DFT results

At the RPBE level, copper interfacial diffusion at the coincidence-lattice interface of Ir(111) against O-terminated SiO2 α-quartz (0001) (commensurate 13:4 interface supercell, rotated 13.9°, SiO2 strained -0.4%/-0.4%) (remark: the same calculation in r2SCAN missed its lab check; an idealized interface) shows a migration barrier of the pair of substitutional Cu and a vacancy on Ir sites (along [-101]) of 2.47 eV, a migration barrier of the pair of substitutional Cu and a vacancy on Ir sites (along [1-21]) of 2.47 eV, a migration barrier of the Cu interstitial or interstitialcy (along [-101]) of 0.90 eV and a migration barrier of the Cu interstitial or interstitialcy (along [1-21]) of 0.90 eV.